Computed values

HfCp(NMe2)3 adsorbed on W(110), with half a layer of O in threefold hollows (2×1), molecular adsorbate, areal density 0.88 nm⁻² by rev-vdW-DF2 (remark: not checked against measurements; at best metastable, as a reacted form is lower in r2SCAN+rVV10) → adsorbate binding energy Eb (more negative = stronger binding) -1.24 eV